First-principles data

Cs2Pa3PuO12 [R-3m] by r²SCAN shifted to the HSE06 gap -> ordinary-ray index of refraction at a wavelength of 589 nm 2.11, c-axis refractive index at 589 nm 2.15
IrPd2Ga2 [Cmmm] by DFT (r2SCAN) -> Ir 5d PDOS at E_F (states/eV/Ir atom) 0.12, Pd 4d PDOS at E_F (states/eV/Pd atom) 0.13, Ga 4s PDOS at E_F (states/eV/Ga atom) 0.025, Ga 4p PDOS at E_F (states/eV/Ga atom) 0.11